Simulation summary

[r²SCAN] Sr₂PdScO₆ (space group P2₁/c): product of resistivity and electron mean free path along the least favourable axis = 39.4 ×10⁻¹⁶ Ω m², spin polarization P of the electric current = -100 %
[r²SCAN] Ir5ZnAl4 (space group P4/mmm): product of resistivity and electron mean free path along the least favourable axis = 26.5 ×10⁻¹⁶ Ω m²
[r²SCAN] Ti₃Mn₃SiAs₂ (space group P-62m): product of resistivity and electron mean free path along the least favourable axis = 32.5 ×10⁻¹⁶ Ω m², spin polarization P of the electric current = -3 %
[r²SCAN] Ta2VRu5 (space group Pbam): product of resistivity and electron mean free path along the least favourable axis = 29.6 ×10⁻¹⁶ Ω m²
[r²SCAN] Mg₆Rh₂Ag (space group P4₂/mnm): product of resistivity and electron mean free path along the least favourable axis = 16.3 ×10⁻¹⁶ Ω m²
[r²SCAN] MnPd₆Au (space group P4/mmm): product of resistivity and electron mean free path along the least favourable axis = 14.2 ×10⁻¹⁶ Ω m²
[r²SCAN] Nb₃WMo₂ (space group Imma): product of resistivity and electron mean free path along the least favourable axis = 8.49 ×10⁻¹⁶ Ω m²
[r²SCAN] Sc₂Fe₃Ru (space group P6₃/mmc): product of resistivity and electron mean free path along the least favourable axis = 28.6 ×10⁻¹⁶ Ω m², spin polarization P of the electric current = 55 %
[r²SCAN] Ba₂PdZn₃Sn₄ (space group P-4m2): product of resistivity and electron mean free path along the least favourable axis = 47.4 ×10⁻¹⁶ Ω m²
[r²SCAN] ZrPd₉Sn₂ (space group P4/mmm): product of resistivity and electron mean free path along the least favourable axis = 35.2 ×10⁻¹⁶ Ω m²
[r²SCAN] Y₃IrGa₃Ge₂ (space group P-62m): product of resistivity and electron mean free path along the least favourable axis = 39.6 ×10⁻¹⁶ Ω m²
[r²SCAN] UAu₂Al (space group Pnma): product of resistivity and electron mean free path along the least favourable axis = 35.6 ×10⁻¹⁶ Ω m²